Calculated properties

An I dopant on a Se site in cristobalite-like GeSe$_{2}$ in I-42d was studied in r2SCAN+rVV10, where its closest iodine–germanium distance, charge state -1 equals 2.52 Å and its magnitude of the I displacement from its lattice site for defect charge -1 equals 0.15 Å.